Zr2GaN [P63/mmc] was studied in DFT (r2SCAN), where its G-modulus equals 98.7 GPa, its modulus of elasticity equals 244 GPa, its Poisson's ratio ν equals 0.24, its density equals 6.86 g/cm3, its incompressibility K equals 156 GPa and its A_U equals 0.06.
zinc-blende CoO was studied in r2SCAN+U, where its G-modulus equals 37.0 GPa, its modulus of elasticity equals 102 GPa, its Poisson's ratio ν equals 0.38, its density equals 5.25 g/cm3, its incompressibility K equals 144 GPa and its A_U equals 2.5. In experiments on CoO (Fm-3m), the Young's modulus is 170 GPa (before the drop near the Néel temperature) and the bulk modulus is 185 GPa (polycrystal, 298 K). In experiments on CoO (rock salt, Fm-3m), the shear modulus is 69.5 GPa (single crystal, 295 K, Hill average from single-crystal constants, ultrasonic pulse), the Poisson's ratio is 0.326 (single crystal, 303 K, Hill average from single-crystal constants, ultrasonic pulse) and the density is 6.438 g/cm³ (299 K, X-ray density).
Ac2SiCl2 [#164] was studied in r2SCAN+rVV10, where its G-modulus equals 26.0 GPa, its modulus of elasticity equals 66.6 GPa, its Poisson's ratio ν equals 0.28, its density equals 5.86 g/cm3, its incompressibility K equals 50.0 GPa and its A_U equals 0.64.
Pd9SnGe2 (palladium tin germanide) [#123] was studied in DFT (r2SCAN), where its G-modulus equals 55.7 GPa, its modulus of elasticity equals 151 GPa, its Poisson's ratio ν equals 0.36, its density equals 11.1 g/cm3, its incompressibility K equals 174 GPa and its A_U equals 0.54.
HgPo [Fm-3m] was studied in r2SCAN+rVV10, where its G-modulus equals 16.7 GPa, its modulus of elasticity equals 45.5 GPa, its Poisson's ratio ν equals 0.36, its density equals 11.4 g/cm3, its incompressibility K equals 54.0 GPa and its A_U equals 1.1. In the lab, it shows a density of 11.1 g/cm³ (halite type).
Within DFT (r2SCAN), Cr2S3 (chromium sulfide) [#163] is found to have a G-modulus of 55.1 GPa, a modulus of elasticity of 132 GPa, a Poisson's ratio ν of 0.20, a density of 3.85 g/cm3, an incompressibility K of 74.0 GPa and an A_U of 0.11. In experiments on it, the density is 3.87 g/cm³ (hexagonal).
Within DFT (r2SCAN), Y3Sc2S7 (yttrium scandium sulfide) [#8] is found to have a G-modulus of 45.9 GPa, a modulus of elasticity of 117 GPa, a Poisson's ratio ν of 0.27, a density of 3.78 g/cm3, an incompressibility K of 85.7 GPa and an A_U of 0.31.
Within DFT (r2SCAN), V2PdPt intermetallic [#65] is found to have a G-modulus of 101 GPa, a modulus of elasticity of 258 GPa, a Poisson's ratio ν of 0.28, a density of 11.8 g/cm3, an incompressibility K of 191 GPa and an A_U of 1.5.
Within DFT (r2SCAN), IrCuAl2 [Cmme] is found to have a G-modulus of 107 GPa, a modulus of elasticity of 271 GPa, a Poisson's ratio ν of 0.27, a density of 9.68 g/cm3, an incompressibility K of 192 GPa and an A_U of 0.20.
Hf3Fe4P4 [Immm] was studied in DFT (r2SCAN), where its G-modulus equals 87.5 GPa, its modulus of elasticity equals 224 GPa, its Poisson's ratio ν equals 0.28, its density equals 9.62 g/cm3, its incompressibility K equals 166 GPa and its A_U equals 0.58.
Within DFT (r2SCAN), ZrIrPtCu intermetallic [#47] is found to have a G-modulus of 92.2 GPa, a modulus of elasticity of 243 GPa, a Poisson's ratio ν of 0.32, a density of 14.7 g/cm3, an incompressibility K of 220 GPa and an A_U of 0.36.
CuHfTiS4 (copper hafnium titanium sulfide) [#74] was studied in DFT (r2SCAN), where its G-modulus equals 38.8 GPa, its modulus of elasticity equals 102 GPa, its Poisson's ratio ν equals 0.31, its density equals 5.25 g/cm3, its incompressibility K equals 89.8 GPa and its A_U equals 0.14.
Zr4InC2Se [P-6m2] was studied in DFT (r2SCAN), where its G-modulus equals 99.4 GPa, its modulus of elasticity equals 241 GPa, its Poisson's ratio ν equals 0.21, its density equals 6.92 g/cm3, its incompressibility K equals 139 GPa and its A_U equals 0.01.
La2Ga3Ge2 (lanthanum gallium germanide) [#12] was studied in DFT (r2SCAN), where its G-modulus equals 36.5 GPa, its modulus of elasticity equals 93.1 GPa, its Poisson's ratio ν equals 0.28, its density equals 6.53 g/cm3, its incompressibility K equals 68.6 GPa and its A_U equals 0.78.
Within DFT (r2SCAN), β-Zn3As2O6 is found to have a G-modulus of 17.5 GPa, a modulus of elasticity of 44.6 GPa, a Poisson's ratio ν of 0.27, a density of 4.33 g/cm3, an incompressibility K of 31.4 GPa and an A_U of 0.91. In experiments on Zn3As2O6 (reinerite, Pbam), the density is 4.27 g/cm³ (specific gravity).
Within r2SCAN+U, ScV2O6 (scandium vanadium oxide) [#8] is found to have a G-modulus of 36.3 GPa, a modulus of elasticity of 100 GPa, a Poisson's ratio ν of 0.38, a density of 3.99 g/cm3, an incompressibility K of 135 GPa and an A_U of 11.
Within r2SCAN+U, V3OF7 [#20] is found to have a G-modulus of 40.5 GPa, a modulus of elasticity of 106 GPa, a Poisson's ratio ν of 0.31, a density of 3.45 g/cm3, an incompressibility K of 86.3 GPa and an A_U of 2.2.
HfZr2Rh2CuAl3 [#38] was studied in DFT (r2SCAN), where its G-modulus equals 71.2 GPa, its modulus of elasticity equals 185 GPa, its Poisson's ratio ν equals 0.30, its density equals 7.80 g/cm3, its incompressibility K equals 154 GPa and its A_U equals 0.85.
Within DFT (r2SCAN), TiPdZn6 [Amm2] is found to have a G-modulus of 39.2 GPa, a modulus of elasticity of 105 GPa, a Poisson's ratio ν of 0.35, a density of 7.92 g/cm3, an incompressibility K of 113 GPa and an A_U of 1.9.
C6H8MnN10O2 [#41] was studied in r2SCAN+rVV10, where its G-modulus equals 14.0 GPa, its modulus of elasticity equals 36.6 GPa, its Poisson's ratio ν equals 0.31, its density equals 2.01 g/cm3, its incompressibility K equals 30.9 GPa and its A_U equals 3.6.
Within DFT (r2SCAN), SrZn2AlSi (strontium zinc aluminum silicide) [#44] is found to have a G-modulus of 54.3 GPa, a modulus of elasticity of 128 GPa, a Poisson's ratio ν of 0.18, a density of 4.65 g/cm3, an incompressibility K of 66.9 GPa and an A_U of 0.14.
Sc3Ag4 [I4/mmm] was studied in DFT (r2SCAN), where its G-modulus equals 40.9 GPa, its modulus of elasticity equals 106 GPa, its Poisson's ratio ν equals 0.30, its density equals 6.89 g/cm3, its incompressibility K equals 87.7 GPa and its A_U equals 1.4.
Within DFT (r2SCAN), Hf2Pt2AlSb (hafnium platinum aluminum antimonide) [#122] is found to have a G-modulus of 71.0 GPa, a modulus of elasticity of 184 GPa, a Poisson's ratio ν of 0.30, a density of 12.1 g/cm3, an incompressibility K of 151 GPa and an A_U of 0.12.
Y2Cu4GaAl3 [P-4m2] was studied in DFT (r2SCAN), where its G-modulus equals 41.3 GPa, its modulus of elasticity equals 109 GPa, its Poisson's ratio ν equals 0.32, its density equals 5.69 g/cm3, its incompressibility K equals 101 GPa and its A_U equals 0.23.